First-principles data

Task: estimate the r²SCAN on r²SCAN+rVV10 geometries result for a freestanding Hf0.5Zr0.5O2 membrane with (100) faces and 6 cation layers, derived from the polar oIII polymorph (Pca2_1) (polar axis c, Hf and Zr in alternate planes, 1×2 cell, bare, doped with 1 Ge for Hf per 51 Å² cell, dopants in the second cation layer at the face with the lower vacuum level before doping) (remark: the same calculation in r2SCAN+rVV10 missed its lab check; includes the doped film's leaving its phase with the dopants in the middle).
Answer: segregation energy from the film's middle (negative if favorable) -0.057 eV per Ge